Computed values

r2SCAN0 gives YAlO3 (space group Pnma) (+1% biaxial strain in the (001) plane) a calculated band gap of 8.7 eV.
LAK gives WAl3 (space group I4/mmm) a volume per atom of 15 Å³/atom.
PET-OMAD-S (machine-learned potential) gives ZnIn4As4S (space group R3m) (remark: without LO-TO splitting) a maximum zone-center phonon frequency (no LO-TO splitting) of 298 1/cm.
mTASK predicts that Pb4N2Se (space group Cmcm) has a mean density of states in a window of roughly ±0.4 eV centred on E<sub>F</sub> of 0.052 states/eV per atom.
LAK gives In2Al5Sb6As (space group R3m) a median energy of optical excitations of 3.833 eV.
PET-OMat-S (machine-learned potential) gives Al<sub>3</sub>B<sub>3</sub>N<sub>4</sub>As<sub>2</sub> (space group P3m1, No. 156) (remark: doubtful: it includes the strain energy of another functional's geometry) an enthalpy of formation of -0.5 eV/atom.
PBEsol gives Pd<sub>2</sub>AuSn (space group P4/mmm, No. 123) a ρ of 13.33 g/cc, an average nearest-neighbor distance of 2.827 Å, a length of lattice vector a of 4.125 Å, a lattice constant c of 3.867 Å and a ⟨d<sub>NN</sub>⟩ (Au site, 12-fold coordination) of 2.857 Å.
PBEsol+D3(BJ) gives Ba<sub>2</sub>LuBiO<sub>6</sub> (space group C2/m, No. 12) (remark: doubtful) a directionally averaged hole effective mass (harmonic mean) of 1.134 m0.
r2SCAN predicts that magnesium monosulfide (space group P6<sub>3</sub>mc, No. 186) (started as P63mc) has a bulk modulus B of 61 GPa. In experiments on MgS (Fm-3m), the bulk modulus is 78.9 GPa.
r2SCAN predicts that CuSnSb<sub>2</sub> (space group I-42d, No. 122) (at 1.5 GPa) has a mean density of states in a window of roughly ±0.2 eV centred on E<sub>F</sub> of 0.494 states/eV per atom.
r2SCAN gives Ni<sub>4</sub>In<sub>2</sub>Sn (space group R-3m, No. 166) a mean density of states in a window of roughly ±0.2 eV centred on E<sub>F</sub> of 0.769 states/eV per atom.
r2SCAN predicts that InTe<sub>2</sub> (space group P-3m1, No. 164) (-0.5% biaxial strain in the (10-10) plane) has a mean density of states in a window of roughly ±0.2 eV centred on E<sub>F</sub> of 0.559 states/eV per atom, a Fermi velocity averaged over the Fermi surface of 7.403 10⁵ m/s, a strain energy of 0.349 meV per atom and a mean in-plane normal stress in the tension-positive convention of -0.360 GPa.
HSE06 gives hexagonal close-packed elemental tin (remark: doubtful: it includes the strain energy of another functional's geometry) a relative energy (diamond lattice taken as zero) of 159.4 meV per atom.
AM05 gives NbPt3 (space group P21/m) a mean density of states in a window of roughly ±0.4 eV centred on E<sub>F</sub> of 0.526 states/eV per atom.
PBEsol gives Rb<sub>2</sub>GeBr<sub>3</sub>Cl<sub>2</sub>I (space group Cm, No. 8) (Cm order with 60% unlike pairs) a volume per atom of 32 Å³/atom.
SCAN gives Ti<sub>2</sub>VPtN (space group P4/mmm, No. 123) (-1% biaxial strain in the (110) plane) a mean density of states in a window of roughly ±0.2 eV centred on E<sub>F</sub> of 0.530 states/eV per atom.
MACE-MPA-0 (machine-learned potential) gives cadmium(II) selenide (space group Fm-3m, No. 225) (+1.5% uniaxial strain along [001]) a strain energy of 1.142 meV per atom and a stress along the uniaxial loading direction (positive for tension) of 0.997 GPa.
PBEsol gives anti-ThCr2Si2-type Er2BiO2 (space group I4/mmm) (at 2.5 GPa) a mean density of states in a window of roughly ±0.2 eV centred on E<sub>F</sub> of 2.660 states/eV per atom, an electron spin polarization in an energy window around E<sub>F</sub> of -95.15 % and a max. atomic spin moment m<sub>s</sub> of 2.698 μ_B.
optB86b-vdW+U gives Ca<sub>2</sub>CrSbO<sub>6</sub> (space group C2/m, No. 12) (spins parallel) a volume per atom of 12 Å³/atom.
rVV10 gives Pt<sub>2</sub>NiPdSe<sub>8</sub> (space group P-1, No. 2) (on the lattice of Pt2NiPdS8) a mean density of states in a window of roughly ±0.4 eV centred on E<sub>F</sub> of 0.411 states/eV per atom.
PET-OMat-S+D3(BJ) (machine-learned potential) gives In<sub>4</sub>Al<sub>2</sub>PAs<sub>5</sub> (space group P3m1, No. 156) a Voigt–Reuss–Hill shear modulus of 28.83 GPa, a VRH Young's modulus of 74.72 GPa, an elastic modulus C<sub>11</sub> of 100.9 GPa, an elastic modulus C<sub>12</sub> of 45.71 GPa, an elastic modulus C<sub>13</sub> of 33.34 GPa and an elastic modulus C<sub>33</sub> of 122.6 GPa.
PBEsol predicts that Sn3Sb2Se6 (space group P-31m) (+1.5% shear strain between [11-20] and [0001]) has a mean density of states in a window of roughly ±0.4 eV centred on E<sub>F</sub> of 0.185 states/eV per atom, a strain energy of 0.549 meV per atom and a σ<sub>shear</sub> of 0.432 GPa.
AM05 gives LiAg<sub>2</sub>SbSe<sub>4</sub> (space group P-42m, No. 111) a directionally averaged hole effective mass (harmonic mean) of 0.899 m0, a Voigt–Reuss–Hill shear modulus of 4.22 GPa, a VRH Young's modulus of 11.18 GPa, an elastic modulus C<sub>11</sub> of 16.78 GPa and an elastic modulus C<sub>12</sub> of 11.41 GPa.
PBEsol gives In2AsSb (space group F-43m) an enthalpy of formation of -0.1 eV/atom.
HSE06 predicts that Nb<sub>6</sub>NiAu (space group Pm-3, No. 200) has a volume per atom of 17 Å³/atom.
rev-vdW-DF2 predicts that HAlS<sub>2</sub> (space group Pmn2<sub>1</sub>, No. 31) has a photon energy at which the absorption coefficient reaches 10 μm⁻¹ of 4.220 eV, a refractive index n (λ = 193 nm) of 2.613 and an imaginary refractive index (193 nm) of 1.738.
HSE06 predicts that Pd<sub>2</sub>NiSn<sub>4</sub> (space group R-3m, No. 166) has a volume per atom of 20 Å³/atom.
r2SCAN predicts that NbCo<sub>2</sub>Al<sub>3</sub> (space group P4/mmm, No. 123) has an enthalpy of formation of -0.5 eV/atom.
r2SCAN gives MnIr2In4 (space group R-3m) (remark: not the ground state) a mean density of states in a window of roughly ±0.2 eV centred on E<sub>F</sub> of 0.336 states/eV per atom, an electron spin polarization in an energy window around E<sub>F</sub> of -24.65 %, a Voigt–Reuss–Hill shear modulus of 36.07 GPa, a VRH Young's modulus of 99.10 GPa, an elastic modulus C<sub>11</sub> of 190.5 GPa and an elastic modulus C<sub>12</sub> of 133.8 GPa.
PET-OMat-S+D3(BJ) (machine-learned potential) gives Li2SiSe3 (space group Cc) a lowest zone-centre optic mode frequency (negative when imaginary) of 53.90 1/cm.
PBEsol+DMFT predicts that BiV<sub>2</sub>F<sub>9</sub> (space group P321, No. 150) has a maximum long-time d-shell magnetic moment in the paramagnetic phase of 1.966 μ_B and a max. d-shell μ<sub>inst</sub> of 2.080 μ_B.
r2SCAN gives Pb<sub>3</sub>Zn<sub>5</sub>S<sub>8</sub> (space group P3m1, No. 156) a volume per atom of 24 Å³/atom.